First-principles data

* Ti<sub>2</sub>MgCaO<sub>6</sub> [No. 137]: r2SCAN ΔE<sub>f</sub> -3.31 eV per atom
* PdSrAs [No. 194]: PBEsol electrical resistivity due to phonon scattering at 300 K along the least resistive direction 24.50 micro-ohm cm, ratio of the largest to the smallest principal resistivity 13.81, Ziman resistivity ρ<sub>e</sub>-ph at T = 77 K 7.14 micro-ohm cm, phonon-limited TCR at 300 K 0.35 % per K, Drude scattering time τ at 300 K 6.4 fs, DFT-PBEsol intraband plasma frequency 4.63 eV
* ordered K<sub>0.525</sub>Na<sub>0.475</sub>Cl [No. 44]: r2SCAN+rVV10 crystal density 2.10 g/cm³, formation energy ΔE<sub>cp</sub> relative to the most competing phases 40 meV/atom, cohesive energy per atom 3.35 eV per atom
* GaZn<sub>2</sub>AgTe<sub>4</sub> [No. 111]: r2SCAN+rVV10 crystal density 5.83 g/cm³, formation energy ΔE<sub>cp</sub> relative to the most competing phases 24 meV/atom, cohesive energy per atom 2.84 eV per atom
* YLiRb<sub>2</sub>Cl<sub>6</sub> [No. 225]: r2SCAN+rVV10 ΔE<sub>f</sub> -2.48 eV per atom
* SnBr<sub>2</sub> (stannous bromide) [No. 52]: r2SCAN+rVV10 volume 33.4 Å3/atom
* NiSi<sub>2</sub>P<sub>3</sub> [No. 44]: r2SCAN r2SCAN resistivity of a square wire of width 8 nm at 300 K 33.3 micro-ohm cm
* Li2GeO3 [Cc]: r2SCAN maximum thickness-mode coupling k_t² for longitudinal bulk acoustic waves 15.6 %, largest d<sub>33</sub> over all crystal orientations 16.6 pC/N, e<sub>33</sub>,max 1.37 C m⁻², maximum effective transverse piezoelectric coefficient e<sub>31</sub>,f 0.90 C m⁻², maximum longitudinal piezoelectric voltage coefficient 163.0 mV m/N, largest ratio of the squared effective piezoelectric coefficient e<sub>31</sub>,f to the absolute permittivity 8.9 GPa
* CsHgCl3 [P3221]: r2SCAN+rVV10 net magnetic moment μ 0.00 μB/atom
* Cr<sub>3</sub>TaH<sub>8</sub> [No. 221]: r2SCAN ΔE<sub>f</sub> -0.04 eV per atom
* HfRb<sub>2</sub>Br<sub>6</sub> [No. 164]: DD-r2SCANH with spin-orbit coupling computed E<sub>g</sub> 5.52 eV
* Hf<sub>2</sub>AsTe<sub>4</sub>Br [No. 25]: rev-vdW-DF2 net magnetic moment μ 0.00 μB/atom